1. Ca3(CN2)S2 (P-3m1): r²SCAN total magnetic moment per atom 0.00 Bohr magnetons per atom
2. MoSiB (Cmcm): PBE total magnetic moment per atom 0.00 Bohr magnetons per atom
3. magnesium gallium selenide (R-3m): HSE06+D3 total magnetic moment per atom 0.00 Bohr magnetons per atom
4. cesium lead iodide (P4/mmm): r2SCAN+rVV10 total magnetic moment per atom 0.00 Bohr magnetons per atom
5. BaTa2O3(AsO4)2 (R-3c): r²SCAN total magnetic moment per atom 0.00 Bohr magnetons per atom
6. lead tin iodide PbSnI4 (C2/m): r2SCAN+rVV10 total magnetic moment per atom 0.00 Bohr magnetons per atom
7. SmCu4Al8 (I4/mmm): r²SCAN (remark: 4f moments left out) total magnetic moment per atom 0.00 Bohr magnetons per atom
8. lanthanum iridium silicide La2IrSi3 (P6/mmm): r²SCAN total magnetic moment per atom 0.00 Bohr magnetons per atom